Simulation summary

Ba₅PtAs₂O [Cmc2₁, #36] by r2SCAN+rVV10 → modulus of hydrostatic compression 28.8 GPa